First-principles data

Q: What does r²SCAN+rVV10 give for the point defect V_Ca^× (14-fold site) in Ca2Ir2GeSi (P4mm, No. 99) (24-atom host supercell, chemical potentials taken from the elemental phases)?
A: The formation energy is 2.24 eV.

Q: What does MACE-MPA-0 (machine-learned potential) give for the point defect V_La^× (site 2 of 3) in La4Sb3O4 (C2, No. 5) (33-atom host supercell, chemical potentials taken from the elemental phases)?
A: The formation energy is 5.54 eV.

Task: estimate the HSE06 result for the MgPt2Zn2Ga2 (11-20) surface (R-3m, No. 166) (thickness t = 8.6 Å).
Answer: density of states within about 0.2 eV of the Fermi energy 0.278 states/eV per atom

Task: estimate the HSE06 result for the point defect Ta_Zr (site 2 of 2) in hexagonal ZrPt3 (substitution level 1/8).
Answer: density of states within about 0.4 eV of the Fermi energy 0.158 states/eV per atom

Task: estimate the OFR2 result for the point defect La_Sr^× in SrLaSi3 (Cmcm, No. 63) (30-atom supercell).
Answer: density of states within about 0.4 eV of the Fermi energy 0.559 states/eV per atom

Task: estimate the PBEsol result for K3TiCl6 (R-3).
Answer: C44 5.53 GPa, maximum site-projected spin moment 0.830 μB, Poisson's ratio (Voigt–Reuss–Hill average) 0.349, polycrystalline longitudinal sound velocity 3.403 km/s, transverse elastic wave velocity in the polycrystal 1.639 km/s and elastic-constant Debye temperature TD 179.2 K

Task: estimate the HSE06 result for Hf3TiN (Pm-3m, No. 221).
Answer: Poisson's ratio (Voigt–Reuss–Hill average) 0.242, polycrystalline longitudinal sound velocity 5.059 km/s, transverse elastic wave velocity in the polycrystal 2.952 km/s and elastic-constant Debye temperature TD 374.7 K

Task: estimate the r²SCAN+SOC result for Sr substituting for Ca in CaAuIn2 (Cmcm) (1 in 8) (remark: doubtful: it includes the strain energy of another functional's geometry).
Answer: ΔE_sub 0.05 eV